Calculated properties

| Compound | Space group | Case | Functional | Density of electronic states g(E) within roughly 0.4 eV on either side of the Fermi level [states/eV per atom] |
|---|---|---|---|---|
| LaRhGe3 | I4mm, tetragonal | - | r2SCAN | 0.302 |
| La5Sn3 | P63/mcm | neutral Sn vacancy, 32-atom cell | PBEsol | 1.187 |
| PdPtTe2 | R3m, rhombohedral | Pd_Pt⁰ defect, 28 atoms per supercell | LDA | 0.496 |
| Ti2TaN3 | P-3m1, trigonal | Va_Ta⁰ defect, 48 atoms per supercell | SCAN | 0.378 |